Calculated properties

TiWGe₄ (F222, #22) by r2SCAN meta-GGA → cell length a 4.886 Å, lattice parameter b 8.685 Å, c-axis length 8.775 Å, volumetric mass density 9.316 g cm⁻³, mean nearest-neighbour (NN) spacing 2.576 Å
RhSbSe (P2₁3, #198), pressure: 10 GPa by HSE06 hybrid DFT → cell length a 6.047 Å, volumetric mass density 9.120 g cm⁻³, mean nearest-neighbour (NN) spacing 2.500 Å, avg. NN distance at the Sb site (4 neighbors) 2.554 Å; vs measured: RhSbSe (pyrite type, P213) at ambient pressure: a = 6.176 Å (298 K, ordered), density = 8.56 g/cm³ (298 K, ordered, X-ray density)
In5AlP4As2 (P3m1) by HSE06 hybrid DFT → cell length a 4.164 Å, c-axis length 20.51 Å, volumetric mass density 4.717 g cm⁻³, mean nearest-neighbour (NN) spacing 2.524 Å, smallest first-neighbour distance of arsenic 2.521 Å, longest As–neighbour distance in the first coordination sphere 2.653 Å
BaSiP₂O₈ (C2/m, #12), -3% axial strain in the [010] direction by r2SCAN meta-GGA → cell length a 8.038 Å, lattice parameter b 4.825 Å, c-axis length 7.713 Å, volumetric mass density 3.957 g cm⁻³, mean nearest-neighbour (NN) spacing 1.648 Å, smallest first-neighbour distance of barium 2.789 Å
Sn₂PtSe₆ (P-31m, #162) by r2SCAN+rVV10 → cell length a 6.539 Å, c-axis length 6.120 Å, volumetric mass density 6.640 g cm⁻³, mean nearest-neighbour (NN) spacing 2.559 Å, average nearest-neighbor distance around Se (CN = 3) 2.643 Å
Rb₂NaP (P6₃/mmc, #194), -1.5% equibiaxial strain in (0001) by HSE06 hybrid DFT → cell length a 5.215 Å, c-axis length 11.50 Å, volumetric mass density 2.758 g cm⁻³, mean nearest-neighbour (NN) spacing 3.264 Å, smallest first-neighbour distance of rubidium 3.517 Å, longest Rb–neighbour distance in the first coordination sphere 3.932 Å
LaCO3F (P-62m) by r2SCAN meta-GGA → cell length a 7.255 Å, c-axis length 4.922 Å, volumetric mass density 4.839 g cm⁻³, mean nearest-neighbour (NN) spacing 1.654 Å, average nearest-neighbor distance around La (CN = 11) 2.632 Å
beta-gallium(II) selenide (P6₃/mmc, #194), -0.75% axial strain in the [1-100] direction by r2SCAN+D3(BJ) → cell length a 3.734 Å, c-axis length 16.14 Å, volumetric mass density 5.043 g cm⁻³, mean nearest-neighbour (NN) spacing 2.439 Å, smallest first-neighbour distance of selenium 2.449 Å, longest Se–neighbour distance in the first coordination sphere 2.454 Å; vs measured: unstrained GaSe (hexagonal, P63/mmc): density = 5.03 g/cm³; unstrained GaSe (β (GaS type), P63/mmc): a = 3.759 Å (β assignment uncertain)